When spinel zinc cobaltite (element: Co) is calculated with PBEsol+U+V, the average linear-response Hubbard U is 8.44 eV, the linear-response inter-site V averaged over the ligands is 1.08 eV and the d character of the VBM (PBEsol+U+V) is 0.00 %. When the cobalt iridium antimonide CoIrSb6 (Pn-3) (element: Co) is calculated with PBEsol+U+V, the average linear-response Hubbard U is 8.62 eV and the linear-response inter-site V averaged over the ligands is 0.48 eV.